Computed values

Compound; Space group; System; Theory; Remark; Result
Sr2AlTaO6 (strontium aluminum tantalate); P4/mmm, #123; +1.5% (110) biaxial strain; PET-OMat-S (machine-learned potential); -; "energy relative to the unstrained cell 5.491 meV/atom; mean in-plane stress, positive in tension 4.639 GPa"
ordered Ge0.25Si0.75; P-6m2, #187; -0.75% (11-20) biaxial strain; GFN1-xTB (tight binding); -; "energy relative to the unstrained cell 1.305 meV/atom; mean in-plane stress, positive in tension -1.231 GPa"
YLuO3; R3c, #161; under uniaxial strain of +1.5% in the [11-20] direction, other dimensions fixed; PBE; doubtful: it includes the strain energy of another functional's geometry; energy relative to the unstrained cell -2.028 meV/atom
BaHg; Pm-3m, #221; +2% equibiaxial strain in (001), other strain components zero; PET-OMat-S (machine-learned potential); -; "energy relative to the unstrained cell 5.176 meV/atom; mean in-plane stress, positive in tension 1.041 GPa"
rock-salt VO; Fm-3m; +3% biaxial strain in the (110) plane, other dimensions held; MACE-MPA-0 (machine-learned potential); -; "energy relative to the unstrained cell 20.91 meV/atom; mean in-plane stress, positive in tension 10.77 GPa"
ZnGeN2 (zinc germanium nitride); P2_1/c, #14; +1% strain applied along the [100] axis; PET-MAD-S 1.6 (machine-learned potential); -; "energy relative to the unstrained cell 0.700 meV/atom; uniaxial stress, positive in tension 1.885 GPa"
4H-silicon carbide; P6_3mc, #186; -0.5% (0001) biaxial strain; GFN1-xTB (tight binding); -; "energy relative to the unstrained cell 0.873 meV/atom; mean in-plane stress, positive in tension -2.503 GPa"
MoSSe; P-6m2, #187; +1% (0001) biaxial strain; LDA; -; "energy relative to the unstrained cell 2.797 meV/atom; mean in-plane stress, positive in tension 2.565 GPa"
ordered GeTe0.5Se0.5; R3m, #160; -3% (0001) biaxial strain; PBEsol; -; "energy relative to the unstrained cell 15.48 meV/atom; mean in-plane stress, positive in tension -3.226 GPa"
SiO2 (silicon dioxide); P6_222, #180; +0.8% (10-10) biaxial strain; MACE-MPA-0 (machine-learned potential); -; "energy relative to the unstrained cell 1.202 meV/atom; mean in-plane stress, positive in tension 1.717 GPa"
ScInO3; R3c, #161; +1% (10-10) biaxial strain; PBEsol; -; "energy relative to the unstrained cell 1.919 meV/atom; mean in-plane stress, positive in tension 2.514 GPa"
ThCr2Si2; I4/mmm, #139; +3% (001) biaxial strain; PET-OMat-S (machine-learned potential); -; "energy relative to the unstrained cell 12.55 meV/atom; mean in-plane stress, positive in tension 3.901 GPa"
CuAlTi2O6; R3, #146; +1.2% (0001) biaxial strain; MACE-MPA-0 (machine-learned potential); -; "energy relative to the unstrained cell 3.792 meV/atom; mean in-plane stress, positive in tension 4.926 GPa"
CoPt3GeSi3; Pm, #6; -1% (010) biaxial strain; SevenNet-0 (machine-learned potential); -; "energy relative to the unstrained cell 0.932 meV/atom; mean in-plane stress, positive in tension -1.049 GPa"
InAlPSb; R3m, #160; -2% (0001) biaxial strain; SevenNet-l3i5 (machine-learned potential); -; "energy relative to the unstrained cell 7.035 meV/atom; mean in-plane stress, positive in tension -2.008 GPa"
Pb2SiGeN4; P3m1, #156; -1% (0001) biaxial strain; r²SCAN+rVV10; -; "energy relative to the unstrained cell 3.351 meV/atom; mean in-plane stress, positive in tension -3.478 GPa"
Ag3PS4 (silver tetrathiophosphate); Pmn2_1, #31; +3.6% equibiaxial strain in (001), other strain components zero; SevenNet-0 (machine-learned potential); -; "energy relative to the unstrained cell 12.51 meV/atom; mean in-plane stress, positive in tension 2.349 GPa"
PtSe2 (platinum diselenide); -; nanosheet, uniaxial strain ε_yy = -0.5%, y in-plane and ⊥ shortest lattice vector; LAK; -; "energy relative to the unstrained cell 0.255 meV/atom; uniaxial stress, positive in tension -0.382 N/m"
Hg2SSe; P3m1; +2% biaxial strain in the (0001) plane; Stillinger-Weber (force field); -; "energy relative to the unstrained cell 6.378 meV/atom; mean in-plane stress, positive in tension 1.894 GPa"
Zn3WN4; Pmn21; -1.2% biaxial strain in the (100) plane; PET-OMat-S (machine-learned potential); -; "energy relative to the unstrained cell 2.734 meV/atom; mean in-plane stress, positive in tension -2.860 GPa"
TiMo3S8; P-6m2, #187; -2% (0001) biaxial strain; GFN1-xTB (tight binding); doubtful: it relaxed to a cell whose proportions differ from the given one's by over 8%; "energy relative to the unstrained cell 8.427 meV/atom; mean in-plane stress, positive in tension -3.990 GPa"
MoRe3S4Te4; R3m, #160; +1.5% (0001) biaxial strain; SevenNet-l3i5 (machine-learned potential); -; "energy relative to the unstrained cell 2.118 meV/atom; mean in-plane stress, positive in tension 0.988 GPa"
CdMnAsCl; R3m; +1% biaxial strain in the (10-10) plane; PET-OMat-S (machine-learned potential); not the ground state; "energy relative to the unstrained cell 0.496 meV/atom; mean in-plane stress, positive in tension 0.307 GPa"
Pb2ZrNbO6; P4mm, #99; +1.2% (001) biaxial strain; PBEsol; -; "energy relative to the unstrained cell 2.596 meV/atom; mean in-plane stress, positive in tension 2.649 GPa"